Computed values

| compound | symmetry | case | method | remark | result |
|---|---|---|---|---|---|
| La3FeBi | #160 | 57Fe Mössbauer spectrum | r2SCAN+rVV10 | - | isomeric shift of Fe referred to alpha iron -0.32 mm/s; Fe quadrupole splitting -0.16 mm/s; electric field gradient (EFG) Vzz at iron nuclei -0.99 ×10²¹ V/m²; iron electric field gradient (EFG) asymmetry parameter 0.00 |
| VMnFeSi | F-43m | 57Fe Mössbauer spectrum | r²SCAN | - | isomeric shift of Fe referred to alpha iron 0.05 mm/s; Fe quadrupole splitting 0.00 mm/s |
| CeFe2TiO6 | P21/c | 57Fe Mössbauer spectrum | r²SCAN | - | isomeric shift of Fe referred to alpha iron 0.91 mm/s; Fe quadrupole splitting 1.76 mm/s; electric field gradient (EFG) Vzz at iron nuclei 10.4 ×10²¹ V/m²; iron electric field gradient (EFG) asymmetry parameter 0.28; integrated spin magnetisation in the sphere centred on the iron site 3.37 μB |
| Fe2ZrSi | #225 | 57Fe Mössbauer spectrum | r²SCAN | - | isomeric shift of Fe referred to alpha iron 0.23 mm/s; Fe quadrupole splitting 0.00 mm/s |
| Pa2FePt3Si4 | #115 | 57Fe Mössbauer spectrum | r²SCAN | - | isomeric shift of Fe referred to alpha iron 0.30 mm/s; Fe quadrupole splitting -0.38 mm/s; electric field gradient (EFG) Vzz at iron nuclei -2.29 ×10²¹ V/m²; iron electric field gradient (EFG) asymmetry parameter 0.00; integrated spin magnetisation in the sphere centred on the iron site 1.93 μB |
| Ti6FePd | #12 | 57Fe Mössbauer spectrum | r²SCAN | - | isomeric shift of Fe referred to alpha iron -0.46 mm/s; Fe quadrupole splitting 0.13 mm/s; electric field gradient (EFG) Vzz at iron nuclei 0.71 ×10²¹ V/m²; iron electric field gradient (EFG) asymmetry parameter 0.82 |
| C19H11F3FeO4 | P-1 | 57Fe Mössbauer spectrum | r2SCAN+rVV10 | - | isomeric shift of Fe referred to alpha iron -0.12 mm/s; Fe quadrupole splitting 1.89 mm/s; electric field gradient (EFG) Vzz at iron nuclei 10.4 ×10²¹ V/m²; iron electric field gradient (EFG) asymmetry parameter 0.77 |
| CsCoFe2Cl8 | #2 | 57Fe Mössbauer spectrum | r2SCAN+rVV10 | - | isomeric shift of Fe referred to alpha iron 0.56 mm/s; Fe quadrupole splitting 1.57 mm/s; electric field gradient (EFG) Vzz at iron nuclei 9.12 ×10²¹ V/m²; iron electric field gradient (EFG) asymmetry parameter 0.46; integrated spin magnetisation in the sphere centred on the iron site 3.61 μB |
| B2 TiFe | - | 57Fe Mössbauer spectrum | r²SCAN | - | isomeric shift of Fe referred to alpha iron -0.28 mm/s; Fe quadrupole splitting 0.00 mm/s |
| LiTb2FeO6 | #148 | 57Fe Mössbauer spectrum | r²SCAN | 4f moments left out | isomeric shift of Fe referred to alpha iron -0.37 mm/s; Fe quadrupole splitting 0.08 mm/s; electric field gradient (EFG) Vzz at iron nuclei 0.50 ×10²¹ V/m²; iron electric field gradient (EFG) asymmetry parameter 0.15; integrated spin magnetisation in the sphere centred on the iron site 2.39 μB |
| GdFeGeO5 | Pbam | 57Fe Mössbauer spectrum | r²SCAN | - | isomeric shift of Fe referred to alpha iron 0.46 mm/s; Fe quadrupole splitting 0.43 mm/s; electric field gradient (EFG) Vzz at iron nuclei 2.56 ×10²¹ V/m²; iron electric field gradient (EFG) asymmetry parameter 0.21; integrated spin magnetisation in the sphere centred on the iron site 3.90 μB |
| C20H14ClFeNO2 | P-1 | 57Fe Mössbauer spectrum | r2SCAN+rVV10 | - | isomeric shift of Fe referred to alpha iron 0.41 mm/s; Fe quadrupole splitting 1.79 mm/s; electric field gradient (EFG) Vzz at iron nuclei 10.6 ×10²¹ V/m²; iron electric field gradient (EFG) asymmetry parameter 0.23 |
| BaMg2FeH8 | #164 | 57Fe Mössbauer spectrum | r²SCAN | - | isomeric shift of Fe referred to alpha iron -0.04 mm/s; Fe quadrupole splitting -0.09 mm/s; electric field gradient (EFG) Vzz at iron nuclei -0.57 ×10²¹ V/m²; iron electric field gradient (EFG) asymmetry parameter 0.00 |
| C28H16Cu2FeN12 | #2 | 57Fe Mössbauer spectrum | r2SCAN+rVV10 | - | isomeric shift of Fe referred to alpha iron 0.26 mm/s; Fe quadrupole splitting 0.57 mm/s; electric field gradient (EFG) Vzz at iron nuclei 3.06 ×10²¹ V/m²; iron electric field gradient (EFG) asymmetry parameter 0.87 |
| Fe2Pt5Ge | #55 | 57Fe Mössbauer spectrum | r²SCAN | - | isomeric shift of Fe referred to alpha iron 0.44 mm/s; integrated spin magnetisation in the sphere centred on the iron site 3.40 μB |
| HfFe4P12 | #204 | 57Fe Mössbauer spectrum | r²SCAN | - | isomeric shift of Fe referred to alpha iron -0.06 mm/s; Fe quadrupole splitting 0.75 mm/s; electric field gradient (EFG) Vzz at iron nuclei 4.48 ×10²¹ V/m²; iron electric field gradient (EFG) asymmetry parameter 0.00 |
| Fe2PdCl8 | #12 | 57Fe Mössbauer spectrum | r2SCAN+rVV10 | - | isomeric shift of Fe referred to alpha iron 0.30 mm/s; Fe quadrupole splitting 1.29 mm/s; electric field gradient (EFG) Vzz at iron nuclei 7.12 ×10²¹ V/m²; iron electric field gradient (EFG) asymmetry parameter 0.75; integrated spin magnetisation in the sphere centred on the iron site 3.73 μB |
| FeSi4As4 | P1 | 57Fe Mössbauer spectrum | r²SCAN | - | isomeric shift of Fe referred to alpha iron 0.20 mm/s; Fe quadrupole splitting 0.44 mm/s; electric field gradient (EFG) Vzz at iron nuclei 2.61 ×10²¹ V/m²; iron electric field gradient (EFG) asymmetry parameter 0.39 |
| FePdSb6 | #12 | 57Fe Mössbauer spectrum | r²SCAN | - | isomeric shift of Fe referred to alpha iron 0.34 mm/s; Fe quadrupole splitting -0.22 mm/s; electric field gradient (EFG) Vzz at iron nuclei -1.21 ×10²¹ V/m²; iron electric field gradient (EFG) asymmetry parameter 0.76 |
| iron trialuminide (FeAl3) | #136 | 57Fe Mössbauer spectrum | r²SCAN | - | isomeric shift of Fe referred to alpha iron 0.03 mm/s; Fe quadrupole splitting 0.33 mm/s; electric field gradient (EFG) Vzz at iron nuclei 1.75 ×10²¹ V/m²; iron electric field gradient (EFG) asymmetry parameter 0.93 |
| Yb4Mg4Fe3H22 | #215 | 57Fe Mössbauer spectrum | r²SCAN | - | isomeric shift of Fe referred to alpha iron 0.00 mm/s; Fe quadrupole splitting 0.12 mm/s; electric field gradient (EFG) Vzz at iron nuclei 0.74 ×10²¹ V/m²; iron electric field gradient (EFG) asymmetry parameter 0.00 |
| FeNp2N3 | #71 | 57Fe Mössbauer spectrum | r²SCAN | - | isomeric shift of Fe referred to alpha iron 0.13 mm/s; Fe quadrupole splitting 0.15 mm/s; electric field gradient (EFG) Vzz at iron nuclei 0.89 ×10²¹ V/m²; iron electric field gradient (EFG) asymmetry parameter 0.17; integrated spin magnetisation in the sphere centred on the iron site 2.20 μB |
| Ti3FeB7 | #63 | 57Fe Mössbauer spectrum | r²SCAN | - | isomeric shift of Fe referred to alpha iron 0.08 mm/s; Fe quadrupole splitting -0.31 mm/s; electric field gradient (EFG) Vzz at iron nuclei -1.75 ×10²¹ V/m²; iron electric field gradient (EFG) asymmetry parameter 0.71 |
| C8H16FeN4Na2O4S2 | #14 | 57Fe Mössbauer spectrum | r2SCAN+rVV10 | - | isomeric shift of Fe referred to alpha iron -0.08 mm/s; Fe quadrupole splitting 2.00 mm/s; electric field gradient (EFG) Vzz at iron nuclei 12.0 ×10²¹ V/m²; iron electric field gradient (EFG) asymmetry parameter 0.12 |
| LaFeCoB2 | #119 | 57Fe Mössbauer spectrum | r²SCAN | - | isomeric shift of Fe referred to alpha iron -0.18 mm/s; Fe quadrupole splitting 0.94 mm/s; electric field gradient (EFG) Vzz at iron nuclei 5.63 ×10²¹ V/m²; iron electric field gradient (EFG) asymmetry parameter 0.00 |
| MoFeSi | #216 | 57Fe Mössbauer spectrum | r²SCAN | - | isomeric shift of Fe referred to alpha iron -0.35 mm/s; Fe quadrupole splitting 0.00 mm/s |
| AgFe2I6Cl2 | #147 | 57Fe Mössbauer spectrum | r2SCAN+rVV10 | - | isomeric shift of Fe referred to alpha iron 0.30 mm/s; Fe quadrupole splitting -0.59 mm/s; electric field gradient (EFG) Vzz at iron nuclei -3.53 ×10²¹ V/m²; iron electric field gradient (EFG) asymmetry parameter 0.00; integrated spin magnetisation in the sphere centred on the iron site 3.54 μB |
| TaFeAs | #216 | 57Fe Mössbauer spectrum | r²SCAN | - | isomeric shift of Fe referred to alpha iron -0.01 mm/s; Fe quadrupole splitting 0.00 mm/s |
| Sr2FeH6 | #225 | 57Fe Mössbauer spectrum | r²SCAN | - | isomeric shift of Fe referred to alpha iron 0.07 mm/s; Fe quadrupole splitting 0.00 mm/s |
| Na3Fe(NH3)(CN)5·7H2O | #2 | 57Fe Mössbauer spectrum | r2SCAN+rVV10 | - | isomeric shift of Fe referred to alpha iron -0.14 mm/s; Fe quadrupole splitting 0.68 mm/s; electric field gradient (EFG) Vzz at iron nuclei 4.06 ×10²¹ V/m²; iron electric field gradient (EFG) asymmetry parameter 0.14 |
| HfTcFeSb | F-43m | 57Fe Mössbauer spectrum | r²SCAN | - | isomeric shift of Fe referred to alpha iron 0.54 mm/s; Fe quadrupole splitting 0.00 mm/s |
| TaFeOsAl | #216 | 57Fe Mössbauer spectrum | r²SCAN | - | isomeric shift of Fe referred to alpha iron 0.25 mm/s; Fe quadrupole splitting 0.00 mm/s |